B2GP-PLYP-D3(BJ)//ωB97X-D3(BJ) predicts that the gas-phase dissociative ionization e⁻ + ZrCl3(OMe) → ZrCl3 + OCH3⁺ (rearranged) + 2 e⁻ (remark: not checked against measurements) has a thermochemical threshold energy at 0 K of 12.29 eV.
r²SCAN-D4//ωB97X-D3(BJ) predicts that the reaction IrF$_{3}$Cl(g) + e⁻ → IrF$_{3}$⁺(g) + Cl⁻(g) + e⁻ (remark: not checked against measurements; includes a large, rough spin-orbit shift; a ground state's spin is unsure) has a thermochemical threshold energy at 0 K of 10.41 eV.
CCSD(T)//ωB97X-D3(BJ) gives the gas-phase dissociative electron attachment e⁻ + Nb(O)Me → NbMe⁻ + O (remark: not checked against measurements; some of this molecule's thresholds have a large triples correction; a ground state's spin is unsure) a thermochemical threshold energy at 0 K of 6.95 eV.
r²SCAN-D4//ωB97X-D3(BJ) gives the gas-phase ion-pair formation e⁻ + GaMe(nBu) → Ga(nBu)⁺ + CH3⁻ + e⁻ (remark: not checked against measurements) a thermochemical threshold energy at 0 K of 8.65 eV.
r²SCAN-D4//ωB97X-D3(BJ) predicts that the gas-phase dissociative electron attachment e⁻ + Se(SiMe3)Cl → SeCl + SiMe3⁻ (remark: not checked against measurements) has a thermochemical threshold energy at 0 K of 2.54 eV.
PBE0-D3(BJ)//ωB97X-D3(BJ) gives the gas-phase dissociative electron attachment e⁻ + Te(NH2)(NEtMe) → Te(NH2) + NEtMe⁻ (remark: not checked against measurements) a thermochemical threshold energy at 0 K of 1.25 eV.
PBE0-D3(BJ)//ωB97X-D3(BJ) gives the gas-phase dissociative electron attachment e⁻ + Co(OH)2 → Co(OH) + OH⁻ (remark: not checked against measurements) a thermochemical threshold energy at 0 K of 2.65 eV.
PBE0-D3(BJ)//ωB97X-D3(BJ) gives the reaction PtBr$_{2}$(CO)$_{2}$(g) + e⁻ → PtBr(CO)$_{2}$⁺(g) + Br⁻(g) + e⁻ (remark: not checked against measurements) a thermochemical threshold energy at 0 K of 7.96 eV.
B2GP-PLYP-D3(BJ)//ωB97X-D3(BJ) gives the gas-phase dissociative electron attachment e⁻ + Si(iPr)Cl3 → SiCl3⁻ + iPr (remark: not checked against measurements) a thermochemical threshold energy at 0 K of 0.84 eV.
PBE0-D3(BJ)//ωB97X-D3(BJ) gives the gas-phase dissociative ionization e⁻ + Zr(OtBu) → Zr⁺ + OtBu + 2 e⁻ (remark: not checked against measurements; an atom's spin-orbit lowering may be too small) a thermochemical threshold energy at 0 K of 11.19 eV.
CCSD(T)//ωB97X-D3(BJ) predicts that the dissociative (e,2e) reaction of gas-phase RuCl₃Br leading to neutral RuCl₂Br and the Cl⁺ ion (remark: not checked against measurements; some of this molecule's thresholds have a large triples correction; a ground state's spin is unsure) has a thermochemical threshold energy at 0 K of 15.29 eV.
CCSD(T)//ωB97X-D3(BJ) gives the reaction TeO$_{2}$Cl(g) + e⁻ → TeOCl⁺(g) + O⁻(g) + e⁻ (remark: not checked against measurements) a thermochemical threshold energy at 0 K of 9.96 eV.